Computed values

Calculations on an O dangling bond (backed by one Si) near the interface of amorphous SiO2 on monolayer MoS2 (0.7 Å into the amorphous SiO2 from interface 2) with HSE06+D3(BJ) (remark: one site in one model; includes a wider rearrangement of the stack; the defect moves or rebonds away from this site; this method missed its lab check) yield an ε(+1/-1) − E_VBM (monolayer MoS2) of 0.91 eV.

With r2SCAN+rVV10, we obtain for an O vacancy near the interface of an amorphous Al2O3 layer on a MoS2 monolayer (a-Al2O3 side, 3.8 Å from interface 2, site with 3 Al nearest neighbors) (remark: one site in one model; a nearby site is lower; a lower state of another sort isn't counted; not converged with the cell's size; a lower structure may be missing; the same calculation in HSE06 missed its lab check) an ε(+2/+1) − E_VBM (monolayer MoS2) of 1.65 eV.